Calculated properties

compound & space group & system & functional & remark & substitution energy [eV] \\
\hline
FeGa$_{3}$ & P4$_{2}$/mnm, no. 136 & Mn substituting for Ga (3-fold site), 1 of 24 replaced & BEEF-vdW & doubtful: it includes the strain energy of another functional's geometry & 1.1 \\